First-principles data

Task: estimate the rev-vdW-DF2 result for a substitutional Ti impurity at a lattice site 2.3 Å beneath the (10-11) surface of Ru.
Answer: height of Ti above the clean surface's top atoms -2.22 Å, displacement of Ti from the lattice site 0.05 Å, distance from Ti to the nearest Ru 2.50 Å, Bader charge of Ti 1.29 e and largest displacement of a host atom 0.05 Å